Task: estimate the transition-state theory on ωB97M-V//r²SCAN+rVV10 result for the reaction O-[C6H15Si]* + Ru(EtCp)2 → O-Ru(EtCp)* + [C6H15Si]EtCp (Ru(EtCp)2 = bis(ethylcyclopentadienyl)ruthenium) at a full inhibitor layer of (tert-butyl)(dimethylamino)dimethylsilane (bound by SiMe2(tBu)(NMe2) + H* → SiC6H15* + C2H7N; 2.1 per nm²) on a-SiO₂ (4.1 OH/nm²) (1.45 nm² supercell, gas pressure 10 Pa) (remark: not checked against measurements; from a constrained structure, not a true saddle; one patch of a glass that a learned potential made; the slab has a lower form; with estimated vibrations).
Answer: log10 of the surface reaction rate constant relative to the adsorbed state, k in s⁻¹, T = 250 °C -50.2

Task: estimate the rev-vdW-DF2//r²SCAN+rVV10 result for the reaction Ru(acac)2(CO)2 → Ru(acac)2(CO)* + CO* (Ru(acac)2(CO)2 = bis(acetylacetonato)dicarbonylruthenium) at a full inhibitor layer of acetic acid (bound by AcOH → C2H3O2* + ½ H2; 7.6 per nm²), less one molecule per cell, on bare Ru(0001) surface (lateral cell area: 1.57 nm²) (remark: not checked against measurements; a higher saddle may lie on the way; from a constrained structure, not a true saddle; the inhibitors move aside, over an unknown barrier; the top may be a constrained point on the way into the layer).
Answer: ETS − E(separated reactants) 1.74 eV and shift of the transition-state energy by the inhibitor, inhibited less uninhibited surface, each at its best site 4.73 eV

Q: What does transition-state theory on optB88-vdW//r²SCAN+rVV10 give for the reaction Ru(acac)(CO)2* + H2 → RuH(CO)2* + Hacac on amorphous Si3N4 with 4.3 NH2 and 4.3 NH per nm², carrying the product of N-H* + Ru(acac)2(CO)2 → N-Ru(acac)(CO)2* + Hacac (2.33 nm² supercell, gas pressure 10 Pa) (remark: not checked against measurements; its edge-sharing tetrahedra may be unusually reactive; one patch of a glass that a learned potential made; the precursor's own reaction is doubtful; the slab has a lower form)?
A: The kB T² d ln k/dT for the reaction from the adsorbed state at 250 °C is 0.92 eV, the log10 of the surface reaction rate constant relative to the adsorbed state, k in s⁻¹, T = 250 °C is 3.7, the base-10 logarithm of the reverse rate coefficient in s⁻¹ at 250 °C is 8.5 and the decadic logarithm of the reaction probability per incident molecule at 250 °C is -9.4.

Q: What does transition-state theory on optB88-vdW//r²SCAN+rVV10 give for bis(ethylcyclopentadienyl)ruthenium adsorbed on a full inhibitor layer of butanoic acid (bound by nPrCOOH → C4H7O2* + ½ H2; 5.6 per nm²), less one molecule per cell, on bare TiN(100) (1.78 nm² cell) (remark: not checked against measurements; with estimated vibrations)?
A: The activation energy for molecular desorption from the Arrhenius equation at 250 °C is 0.83 eV, the lg(k_des/s⁻¹), molecular desorption, T = 150 °C is 8.3, the lg(k_des/s⁻¹), molecular desorption, T = 250 °C is 10.2 and the lg(k_des/s⁻¹), molecular desorption, T = 350 °C is 11.5.

Task: estimate the rev-vdW-DF2//r²SCAN+rVV10 result for the reaction HfCl4 → HfCl3* + Cl* at a full inhibitor layer of 1,2,4-triazole (bound by triazole + OH* → C2H2N3* + H2O; 4.2 per nm²) on a-HfO₂ (6.7 OH/nm²) (lateral cell area: 1.19 nm²) (remark: not checked against measurements; one patch of a glass that a learned potential made).
Answer: ETS − E(separated reactants) 1.01 eV, activation energy Ea referenced to the adsorbed state 2.26 eV, shift of the transition-state energy by the inhibitor, inhibited less uninhibited surface, each at its best site 2.78 eV and reaction energy from the separated reactants to the adsorbed products 0.17 eV

Q: What does transition-state theory on optB88-vdW//r²SCAN+rVV10 give for RuO4 adsorbed on a full inhibitor layer of butyl(dimethylamino)dimethylsilane (bound by SiMe2(nBu)(NMe2) → SiC8H20N* + ½ H2; 1.3 per nm²) on bare Cu(111) (1.48 nm² cell, gas at 10 Pa) (remark: not checked against measurements; with estimated vibrations)?
A: The log10 of the fractional coverage of physisorbed or chemisorbed intact molecules in equilibrium with the gas at 250 °C, not counting reactions is 0.0.

Task: estimate the transition-state theory on optB88-vdW//r²SCAN+rVV10 result for the reaction HfCp2Cl2 → Hf(C5H5)2Cl* + Cl* (HfCp2Cl2 = dichlorobis(cyclopentadienyl)hafnium) at a full inhibitor layer of aniline (bound by aniline → C6H6N* + ½ H2; 2.7 per nm²) on bare W(110) surface (1.48 nm² supercell, gas pressure 10 Pa) (remark: not checked against measurements; from a constrained structure, not a true saddle; the top may be a constrained point on the way into the layer; with estimated vibrations).
Answer: kB T² d ln k/dT for the reaction from the adsorbed state at 250 °C 0.15 eV, log10 of the surface reaction rate constant relative to the adsorbed state, k in s⁻¹, T = 250 °C 10.6, base-10 logarithm of the reverse rate coefficient in s⁻¹ at 250 °C 10.9 and log10 of the forward rate per site in s⁻¹ at 250 °C, ignoring the reverse reaction 4.1

Task: estimate the transition-state theory on rev-vdW-DF2//r²SCAN+rVV10 result for MoO2Cl2 adsorbed on a full inhibitor layer of butanethiol (bound by BuSH → C4H9S* + H*; 4.4 per nm²), less one molecule per cell, on bare NiSi(010), in the setting Pnma, whose b is the shortest axis (1.13 nm² cell) (remark: not checked against measurements; it binds more strongly between the inhibitors; the reference layer relaxed to a lower form; the slab has a lower form; with estimated vibrations).
Answer: lg(k_des/s⁻¹), molecular desorption, T = 250 °C 12.2

Task: estimate the rev-vdW-DF2//r²SCAN+rVV10 result for the reaction MoH2(PhEt)* + H2 → MoH2(H2)* + PhEt on Si(100)-(2×1), with one H on each dimer atom, carrying the product of Mo(PhEt)2 → Mo(PhEt)* + PhEt (with further changes of bonds) (lateral cell area: 1.18 nm²) (remark: not checked against measurements; a lower path may exist; the precursor's own reaction is doubtful; the products lie above the transition state).
Answer: activation energy Ea referenced to the adsorbed state 1.80 eV and ETS − E(separated reactants) 1.73 eV

Q: What does transition-state theory on r²SCAN+rVV10 give for the reaction Ge-H* + SnCl4 → Ge-SnCl3* + HCl on Ge(100)-(2×1):H with one H per dimer atom (1.28 nm² supercell, gas pressure 10 Pa) (remark: this method missed its lab check on sticking probabilities; an approximate top, which may be no true saddle)?
A: The log10 of the net rate per site in s⁻¹ at 150 °C, ignoring competing reactions is -7.4, the log10 of the net rate per site in s⁻¹ at 250 °C, ignoring competing reactions is -5.8, the log10 of the net rate per site in s⁻¹ at 350 °C, ignoring competing reactions is -4.7 and the log10 of the net rate per site in s⁻¹ at 450 °C, ignoring competing reactions is -3.9.

Task: estimate the r²SCAN+rVV10 result for the reaction Ru(tmm)(CO)3 → Ru(tmm)(CO)2* + CO* (Ru(tmm)(CO)3 = tricarbonyl(trimethylenemethane)ruthenium) at a full inhibitor layer of butanethiol (bound by BuSH → C4H9S* + H*; 2.5 per nm²) on bare TiC(100) (1.21 nm² cell) (remark: an unconfirmed saddle).
Answer: net Bader charge of the reacting Ti atom at the TS 1.75 e, net Bader charge of the reacting Ru atom at the TS 0.68 e and net Bader charge of the reacting C atom at the TS 0.51 e

Task: estimate the transition-state theory on HSE06-D3(BJ)//r²SCAN+rVV10 result for the reaction C5H13O3Si* + H2 → C5H14O3Si + H* at a full inhibitor layer of trimethoxy(propyl)silane (bound by Si(nPr)(OMe)3 + H* → SiC5H13O2* + CH4O; 2.0 per nm²) on a-WO₃ with 4.1 OH/nm² (W native oxide model) (1.46 nm² supercell, gas pressure 10 Pa) (remark: r2SCAN+rVV10 missed its lab check on layers' densities and losses; one patch of a glass that a learned potential made; the adsorbed and transition states count from slightly different forms of the surface; the reference surface relaxed to a lower form).
Answer: kB T² d ln k/dT for the reaction from the adsorbed state at 250 °C 2.05 eV and log10 of the surface reaction rate constant relative to the adsorbed state, k in s⁻¹, T = 250 °C -9.7

Q: What does optB88-vdW//r²SCAN+rVV10 give for the reaction Ru(tmm)(CO)3 → C7H5O3Ru* + H* (by C-H scission; Ru(tmm)(CO)3 = tricarbonyl(trimethylenemethane)ruthenium) at a full inhibitor layer of butanal (bound by butanal → C4H7O* + ½ H2; 6.1 per nm²), less one molecule per cell, on bare Co(0001) surface (lateral cell area: 1.47 nm²) (remark: not checked against measurements; the inhibitors move aside, over an unknown barrier; the reference layer relaxed to a lower form)?
A: The reaction energy from the separated reactants to the adsorbed products is 1.06 eV.

Q: What does r²SCAN+rVV10 give for the reaction [C5H4N]* + MoCl5 → Cl* + [C5H4N]MoCl4* at a full inhibitor layer of pyridine (bound by pyridine → C5H4N* + ½ H2; 4.2 per nm²) on bare Pt(111) surface (lateral cell area: 1.67 nm²) (remark: not checked against measurements)?
A: The reaction energy from the separated reactants to the adsorbed products is -0.90 eV.

Task: estimate the optB88-vdW//r²SCAN+rVV10 result for the reaction O-H* + HfCl4 → O-HfCl3* + HCl on rutile SnO₂(110) bearing 4.7 on-top (terminal) OH and 4.7 bridging OH per square nanometre (lateral cell area: 1.29 nm²) (remark: r2SCAN+rVV10 missed its lab check on barriers; sensitive to the slab's thickness).
Answer: activation energy Ea referenced to the adsorbed state 0.79 eV and ETS − E(separated reactants) -0.88 eV

Q: What does rev-vdW-DF2//r²SCAN+rVV10 give for the reaction MoF6 → MoF4* + F* + F* at a full inhibitor layer of butanal (bound by butanal → C4H7O* + ½ H2; 5.9 per nm²), less one molecule per cell, on bare Mo(110) surface (lateral cell area: 1.54 nm²) (remark: not checked against measurements; from a constrained structure, not a true saddle; the inhibitors move aside, over an unknown barrier; the top may be a constrained point on the way into the layer)?
A: The ETS − E(separated reactants) is -0.77 eV.